DFT results

Tl2BrF3 (C2/m, monoclinic)
functional: r²SCAN+rVV10
hole eff. mass (3° from c): 2.0 mₑ
b-axis hole mass m_h,b: 2.5 mₑ
hole mass 3° off the bc-plane normal: 47 mₑ

BiNbO4 (bismuth orthoniobate) (C2/c, monoclinic)
functional: r²SCAN
hole eff. mass (7° from c): 1.4 mₑ
b-axis hole mass m_h,b: 4.0 mₑ
hole mass 7° off the bc-plane normal: 9.8 mₑ

Cs2Li2HfPo4 (C222, orthorhombic)
functional: r²SCAN+rVV10
b-axis hole mass m_h,b: 0.49 mₑ
effective hole mass along the crystallographic c axis: 0.66 mₑ
m*_h,a: 0.87 mₑ

RaCaMgAs2 (Cmc21)
functional: r²SCAN+rVV10
effective hole mass along the crystallographic c axis: 0.20 mₑ
m*_h,a: 1.4 mₑ
b-axis hole mass m_h,b: 1.7 mₑ

EuYSi2O7 (C2, monoclinic)
functional: r²SCAN
b-axis hole mass m_h,b: 3.4 mₑ
m_h* at 15° from [101]: 5.6 mₑ
m_h* at 7° from [10−1]: 27 mₑ

RaFe2S4 (I4/m, tetragonal)
functional: r²SCAN
effective mass of holes in the a–b plane: 5.0 mₑ
effective hole mass along the crystallographic c axis: 0.84 mₑ

CsKPdS2 (Imm2, orthorhombic)
functional: r²SCAN+rVV10
m*_h,a: 0.96 mₑ
b-axis hole mass m_h,b: 1.1 mₑ
effective hole mass along the crystallographic c axis: 3.1 mₑ

CaGdON (P4/mmm)
functional: r²SCAN
effective mass of holes in the a–b plane: 0.15 mₑ
effective hole mass along the crystallographic c axis: 3.2 mₑ

MgSiF6 (magnesium fluosilicate) (R-3, rhombohedral)
functional: r²SCAN
effective mass of holes in the a–b plane: 12 mₑ
effective hole mass along the crystallographic c axis: 7.9 mₑ

K4OBr2 (I4/mmm)
functional: r²SCAN+rVV10
effective mass of holes in the a–b plane: 1.2 mₑ

monoclinic Gd2MoO6
functional: r²SCAN
effective hole mass along the crystallographic c axis: 0.94 mₑ

Pr3UO6Cl3 (P6_3/m, hexagonal)
functional: r²SCAN
effective mass of holes in the a–b plane: 1.4 mₑ
effective hole mass along the crystallographic c axis: 1.3 mₑ

C16H12ClNO3 (P-1, triclinic)
functional: r²SCAN+rVV10
hole effective mass m_h* at 8° from [010]: 8.7 mₑ

KCrH4 (P-1)
functional: r²SCAN
hole effective mass at 3° from the a axis: 6.8 mₑ
m_h* at 16° from [111]: 13 mₑ

Mn2ZrS4 (P4_122, tetragonal)
functional: r²SCAN
effective mass of holes in the a–b plane: 0.82 mₑ
effective hole mass along the crystallographic c axis: 3.5 mₑ

C4H4N6O2 (P2_1/c, monoclinic)
functional: r²SCAN+rVV10
b-axis hole mass m_h,b: 1.5 mₑ
hole effective mass at 2 degrees from the direction perpendicular to the ab plane: 46 mₑ

C4H5GdN2O7S (P21/c)
functional: r²SCAN+rVV10
b-axis hole mass m_h,b: 1.3 mₑ
effective hole mass along the crystallographic c axis: 2.8 mₑ

C17H16N2 (P-1, triclinic)
functional: r²SCAN+rVV10
m_h* at 11° from [1−10]: 4.9 mₑ
hole effective mass at 17 degrees from the direction perpendicular to the ab plane: 9.9 mₑ
m_h* at 12° from [110]: 13 mₑ

C12H14MoO3Si (P-1)
functional: r²SCAN+rVV10
hole effective mass at 9° from the normal to the ac plane: 24 mₑ

Cs3Tm2YS6 (C2/m)
functional: r²SCAN+rVV10
b-axis hole mass m_h,b: 0.70 mₑ
m*_h,a: 0.70 mₑ
hole effective mass perpendicular to the ab plane: 5.0 mₑ

Sr3GeTe4 (Pmn2_1, orthorhombic)
functional: r²SCAN+rVV10
m*_h,a: 0.60 mₑ
effective hole mass along the crystallographic c axis: 1.1 mₑ
b-axis hole mass m_h,b: 2.1 mₑ

K2LiBS3 (C2, monoclinic)
functional: r²SCAN
hole eff. mass (8° from c): 2.0 mₑ
b-axis hole mass m_h,b: 3.5 mₑ
hole mass 8° off the bc-plane normal: 33 mₑ

InAsS3 (Pnma)
functional: r²SCAN+rVV10
b-axis hole mass m_h,b: 0.66 mₑ
m*_h,a: 1.5 mₑ
effective hole mass along the crystallographic c axis: 11 mₑ

CaP6N12H4 (Cmce, orthorhombic)
functional: r²SCAN
effective hole mass along the crystallographic c axis: 1.4 mₑ
b-axis hole mass m_h,b: 2.1 mₑ
m*_h,a: 6.4 mₑ